Na4BeAlSi4O12Cl [I-4], Cd substituting for Na, 1 in 8 by r2SCAN -> cell parameter a 8.644 angstrom, c-axis lattice parameter 8.903 angstrom, average bond length at the dopant site (5 nearest neighbors) 2.662 angstrom, relative change in mean atomic volume 0.879 %
SnMn4O8 [C2/m] by r2SCAN (remark: not the ground state) -> cell parameter a 10.13 angstrom, cell length b 5.631 angstrom, c-axis lattice parameter 5.527 angstrom
SnZrSe4 [C2/m] by r²SCAN+D3(BJ) -> cell parameter a 13.90 angstrom, cell length b 3.794 angstrom, c-axis lattice parameter 6.688 angstrom, mass density 5.572 g cm⁻³, average nearest-neighbor distance ⟨d_NN⟩ 2.691 angstrom, conventional-cell β 117.4 degrees
inverse Heusler CoMn2Ge [F-43m], substitutional nickel on the germanium site, 1 in 8 by PBEsol (remark: doubtful) -> cell parameter a 5.639 angstrom, average bond length at the dopant site (8 nearest neighbors) 2.446 angstrom, relative change in mean atomic volume -0.431 %